polar o-HfO2 (110) (bulk Pmn2_1, free-standing slab, 5 cation layers), indexed with a = 3.4 Å, b = 5.1 Å, c = 3.8 Å, clean slab biaxially strained by +1.5%
functional: r²SCAN+rVV10
remark: this method missed its lab check
deviation of the cation interplanar spacing d_1,2 from its bulk value (planes indexed from the surface, averaged over the two film surfaces): -0.8 %
deviation of the cation interplanar spacing d_2,3 from its bulk value (planes indexed from the surface, averaged over the two film surfaces): 0.1 %

low-density amorphous structure of InGaZnO4 at 4.75 grams per cubic centimetre, In atom (bonded to 5 O; 3.18 Å from the defect) at an O vacancy holding one H (charge +1; as H on metal; the missing O was bonded to 2 In, 1 Ga and 1 Zn; nearest metals Zn at 2.1 Å, Ga at 2.2 Å, In at 2.6 Å, In at 2.7 Å and Ga at 3.3 Å)
functional: r²SCAN
remark: such values missed their lab check, which had only other elements; a learned potential made the glass; the sign means little, as η is near 1
C_Q(¹¹⁵In): -103 MHz
ηQ: 0.99

aluminum with 3 CH3CH(CH2)CH3 ligands on the Al/Co-terminated CoAl(110) surface
functional: rev-vdW-DF2
remark: some starts fell apart, so it may be short-lived
r_max(C–H), adsorbate-internal bonds: 1.18 Å

an isolated pair of neutral Ba and Os atoms, lowest electronic state found, relative to the separate atoms
functional: scalar-relativistic LDA
remark: not checked against measurements; lacks spin-orbit coupling, which matters here
potential energy of interaction with the atoms 1.2 Å apart: 122.4 eV
potential energy of interaction with the atoms 1.3 Å apart: 75.17 eV
potential energy of interaction with the atoms 1.4 Å apart: 45.27 eV
potential energy of interaction with the atoms 1.5 Å apart: 26.20 eV
potential energy of interaction with the atoms 1.6 Å apart: 14.05 eV
potential energy of interaction with the atoms 1.8 Å apart: 1.760 eV

Ge DB backed by three Ge atoms near the Ge(001)/GeO2 interface, 1.5 Å into the Ge from interface 2, total charge 0, reaction: Ge• + HF → Ge-F + H
functional: r²SCAN + transition-state theory with a kT/h prefactor
remark: one path at one site in one model; the released atom ends up bonded, not free; more than one step, with one saddle converged; not checked against measurements
zero-point-corrected log10 of the reverse reaction rate in s⁻¹ at 125 °C: 4.9
zero-point-corrected log10 of the reverse reaction rate in s⁻¹ at 400 °C: 8.4

B2 MgRh, (001)-oriented single crystal, current direction [100], completely diffuse boundary scattering at the surfaces
functional: r²SCAN + a Boltzmann size-effect model
remark: not checked against measurements; its bulk resistivity comes from a calculation that missed its lab check
ρ_film (5 nm, 295 K): 10.9 μΩ·cm
ρ_film (10 nm, 295 K): 7.68 μΩ·cm
ρ_film (20 nm, 295 K): 5.91 μΩ·cm

MeOH adsorbed on Ru(0001), with a quarter layer of O in hcp hollows (2×2), non-dissociative adsorption, θ = 0.99 nm⁻²
functional: RPBE
minimum O-Ru distance between adsorbate O and surface Ru: 2.36 Å

SiC (P63mc), B on Si's site at the C core of the basal 30° Shockley partial, 4H polytype, Burgers vector 1/3⟨1-100⟩, line along ⟨11-20⟩, glide plane (0001), core structure: glide set, with its core atoms paired along the line, one defect per 12.3 Å of line
functional: r²SCAN
remark: this method missed its lab check in Si
binding energy to the dislocation in charge state -1 (positive = attractive): 0.28 eV
binding energy to the dislocation in charge state 0 (positive = attractive): 0.62 eV

a 2-atom Pd cluster on monolayer h-BN, lowest form found, unreacted with the surface
functional: GGA-PBEsol
remark: the same calculation in r2SCAN+rVV10 missed its lab check
Eb/n relative to isolated adatoms (positive = attractive): 0.27 eV
energy to remove one atom from the cluster as an isolated adatom: 0.54 eV
per-atom energy with the bulk metal as zero: 2.82 eV
average binding energy per atom of the supported cluster, free-atom reference (positive = bound): 1.63 eV

reactant complex (RC) of the silylation RhCl(CO)2(g) + Si2H6(g) → Rh(SiH3)(CO)2(g) + SiH3Cl(g), 2S+1 = 1
functional: ωB97X-D3(BJ)
S_rel (298 K, 1 bar, separated reactants as zero): -158.0 J/(mol K)
length of the additional Rh-H bond between the two reactants: 1.70 Å
Mayer bond index of the additional Rh–H bond joining the two reactants: 0.40
Σq_Hirshfeld (atoms of reactant 1): -0.02 e

fragmentation of PbCl into lead and chlorine atoms in the vapor phase
functional: B2GP-PLYP-D3(BJ)//ωB97X-D3(BJ)
remark: not checked against measurements; an atom's spin-orbit lowering may be too small
BDE(0 K): 3.29 eV

Si vacancy near the interface of SiO2 on 4H-SiC(11-20), in 4H-SiC, d = 2.2 Å from interface 2, site CN = 4 (C)
functional: HSE
remark: one site in one model; a metastable level; the defect moves or rebonds away from this site; includes a wider rearrangement of the stack; this method missed its lab check
trap energy ET − EV for the 0/-1 transition, with respect to the a-SiO2 valence band: 4.21 eV
E_CBM(a-SiO2) − ε(0/-1): 3.26 eV

N vacancy with added O near the interface of SiO2 on the polar faces of GaN, 1.3 Å from the SiO2/Ga-face GaN(0001) interface (interface 1), on the GaN side
functional: HISS
remark: one site in one model; the defect moves or rebonds away from this site; includes a wider rearrangement of the stack; not checked against measurements
binding energy of O relative to a free O atom (positive if bound), charge state 0 before and after binding: 7.14 eV
binding energy of O relative to a free O atom (positive if bound), charge state -1 before and after binding: 7.14 eV
BE w.r.t. free O atom (positive = bound, EF at GaN CB edge): 7.14 eV

Mg/Hf co-substituted wurtzite AlN with cation-site fractions of 12.5% Mg and 12.5% Hf, zero stress, one Al36Mg6Hf6N48 special quasirandom structure (SQS)
functional: LDA
longitudinal wave velocity along the c axis at constant electric displacement: 8.05 km s⁻¹

silicon, As substitutional (As_{Si}), ground-state structure at each charge state q
functional: r²SCAN
principal value of the isotropic elastic dipole tensor, P, for q = +1 and EF = E_VBM (positive = expansive): 1.5 eV

reaction TaHCp2* → TaCp2* + H* on Si-terminated TaSi2(10-12)
functional: r²SCAN+rVV10//rev-vdW-DF2
remark: the same calculation in rev-vdW-DF2 missed its lab check; the barrier may be too low, as DFT didn't follow the whole path; the barrier may be far too high, as the path may not begin at the reactant's lowest pose
activation barrier relative to the adsorbed reactant: 0.88 eV